Simulation summary

Crystal	Space group	System	Theory	Remark	Result
Ge	Fd-3m	extrinsic stacking fault on (111)	PBEsol on r2SCAN geometries	not checked against measurements	planar fault energy 65.0 mJ/m²
clean Mo(110)	-	Mo(CO)6 adsorbed on a full inhibitor layer of methanethiol (bound by MeSH → CH3S* + ½ H2; 7.8 per nm²), less one molecule per cell,, 1.54 nm² slab cell, gas phase at 10 Pa	transition-state theory on r2SCAN+rVV10	not checked against measurements; with estimated vibrations	log10 θ_mol,eq (fractional, non-reactive) at 250 °C -8.7
interstitial H in amorphous Ga-Zn oxide (Ga:Zn = 1:2)	-	156-atom sample no. 2	HSE06 hybrid DFT	a learned potential made the glass; not checked against measurements; the RPA puts such levels lower in energy	depth of the (+1/-1) level below the conduction band edge with each charge state at its most stable site and only the hydride counted at -1 -0.79 eV; (+1/-1) charge transition level below the conduction band minimum, between the most stable site of each charge state -0.65 eV
perovskite-phase KTaO3	-	(001)-oriented film under -2% biaxial strain, space group P4mm	DD-PBE0 on r2SCAN+rVV10 geometries	not checked against measurements	theoretical electronic band gap 4.0 eV
amorphous multicomponent oxide with In, Ga and Zn cations in a mole ratio of 10:1:1	-	In atom (bonded to 5 O; 3.15 Å from the defect) at interstitial H (charge +1; as a hydroxyl; nearest metals In at 2.5 Å, In at 2.6 Å, In at 2.8 Å, In at 2.9 Å and In at 2.9 Å)	r2SCAN meta-GGA	not checked against measurements; a learned potential made the glass; the structure isn't a minimum in HSE06; includes a lasting rearrangement of the glass; without the cell's charged background, about 0.2 eV higher per unit of positive charge; with the core hole its sign may differ	initial-state In 1s core-level binding energy shift relative to the In average in the defect-free film -0.14 eV; initial-state In 1s core-level shift (CLS) from the same atom's binding energy in the pristine structure -0.06 eV
CH2OH on Al-terminated Al3Ti(110)	-	-	optB88-vdW//rev-vdW-DF2	the same calculation in rev-vdW-DF2 missed its lab check	formation energy w.r.t. CH4(g) + H2O(g) + H2(g) 0.89 eV
reaction HfFCl(g) → HfF(g) + Cl(g)	-	-	ωB97M-V//ωB97X-D3(BJ)	not checked against measurements	bond strength (BDE, 0 K) 5.02 eV
bare W(110) versus amorphous HfO2 with 6.7 OH per nm²	-	initial uptake of MoO2Cl2 after the inhibitor acetylacetone (enol) (100 Pa; a full layer wherever it stays), precursor at 10 Pa	transition-state theory on optB88-vdW//r2SCAN+rVV10 (no better than guessing on published processes)	r2SCAN+rVV10 missed its lab check on sticking probabilities; first steps on ideal surfaces, not a film's selectivity; one patch of a glass that a learned potential made; this approach missed its lab check on selectivity; uptake on HfO2 is rough; uptake on W(110) is rough	log10 uptake rate on W(110) minus log10 uptake rate on HfO2 at 250 °C 3.1
amorphous multicomponent oxide with In, Ga and Zn cations in a mole ratio of 1:2:1	-	11 non-hydroxyl O atoms (those within 4 Å of the defect) at interstitial H (charge -1; as a hydroxyl; nearest metals Ga at 2.5 Å, Ga at 2.6 Å, Ga at 2.6 Å, Ga at 2.6 Å and In at 2.6 Å)	r2SCAN meta-GGA	not checked against measurements; a learned potential made the glass; metals trap two of the electrons, and in HSE06 such forms are almost never as stable as charge +1; without the cell's charged background, about 0.2 eV higher per unit of positive charge	mean O 1s ΔBE (initial state, same atoms, defective minus defect-free) -0.08 eV
Sr-site co-substituted SrTiO3 perovskite (1 La + 1 Na, 8-f.u. cell)	-	stress-free C2 cell, most stable ordering found, pseudocubic frame with a ≤ b ≤ c	r2SCAN+rVV10	this method missed its lab check; functionals disagree on whether it's polar; the cell is polar, so this may be a frozen ferroelectric's response; omits the quantum motion that keeps real SrTiO3 non-polar	soft-mode frequency along the a axis 36 1/cm; polar soft-mode frequency ω_SM along b 36 1/cm; soft-mode frequency (E ∥ c) 36 1/cm; soft-mode share of the a-axis lattice permittivity 0.34; soft-mode fraction of the ionic dielectric constant along b 0.34; soft-mode fraction of the ionic dielectric constant along c 0.14
gaseous Hf(CF3)(OMe)3	-	name: trimethoxo(trifluoromethyl)hafnium	ωB97X-D3(BJ)	-	hafnium–carbon distance (centre to ligand) 2.321 Å; hafnium–oxygen distance (centre to ligand) 1.913 Å; C-Hf-O bond angle (min.) 104 deg; maximum C-Hf-O angle 105 deg; angle subtended at Hf by two O atoms 114 deg
wurtzite Al0.67Sc0.33N(0001) thin-film capacitor with its top and bottom Pt(111) electrodes shorted together	-	8 cation planes thick, ordered alloy with zigzag chains of the rarer cation, fcc Pt strained to fit the film, abrupt single-domain model, with Al in place of all the outermost cations at its top interface, polarized toward the top interface	TASK on r2SCAN+rVV10 geometries	not checked against measurements	out-of-plane internal field E_int in the film (positive if parallel to the polarization) 1.1 MV/cm
amorphous multicomponent oxide with In, Ga and Zn cations in a mole ratio of 3:1:1	-	O atom (bonded to 2 In and 1 Ga at 1.83 to 2.10 Å), defect-free quenched configuration #3	r2SCAN meta-GGA	such values missed their lab check; a learned potential made the glass	NQCC C_Q for ¹⁷O 4.06 MHz; quadrupolar asymmetry 0.54
antipolar o-HfO2 (Pbca) with 12.5% of cation sites occupied by Sc and 12.5% by Nb	-	unstressed, disorder represented by a single Hf24Sc4Nb4O64 quasirandom cell	DFT (PBEsol)	not checked against measurements	shortest axis of the pseudocubic unit cell 4.964 Å; middle pseudocubic lattice parameter 5.028 Å; pseudocubic long-axis length 5.196 Å
OH-terminated amorphous TiO2 (4.1 OH nm⁻²)	-	reaction [C2H3O2]* + Ti(NMe2)4 → NMe2* + [C2H3O2]Ti(NMe2)3* (Ti(NMe2)4 = tetrakis(dimethylamido)titanium) at a full inhibitor layer of acetic acid (bound by AcOH + OH* → C2H3O2* + H2O; 4.1 per nm²), 1.46 nm² slab cell, gas phase at 10 Pa	transition-state theory on r2SCAN+rVV10	not checked against measurements; from a constrained structure, not a true saddle; one patch of a glass that a learned potential made; the constraint may raise the top; the top lies beyond the product, and no barrier on the way was located; with estimated vibrations	log10 of the prefactor of the reaction from the adsorbed state in s⁻¹ at 250 °C 7.6
alpha-Ti	-	substitutional manganese impurity	DFT (PBEsol)	this method missed its lab check	ΔE_f at a hydrostatic volume change ΔV/V_0 = -1.5% -57 meV; ΔE_f at a hydrostatic volume change ΔV/V_0 = +1.5% 54 meV; change in defect formation energy at -2% biaxial strain in the (001) plane -92 meV; change in defect formation energy at +2% biaxial strain in the (001) plane 65 meV; formation energy relative to the unstrained crystal at -1% strain under [100] uniaxial stress -13 meV; formation energy relative to the unstrained crystal at +1% strain under [100] uniaxial stress 10 meV